Calculated properties

Within OFR2, GeTi₇ (space group No. 200) is found to have an electronic DOS in a window of about ±0.2 eV centered on the Fermi energy of 1.553 states/eV per atom. Within PET-OMat-S (machine-learned potential), CrO₆Pb₂Sb (space group No. 12) is found to have a wavenumber of the lowest-lying optical phonon at the Brillouin zone centre (negative if imaginary) of 34.31 cm^-1.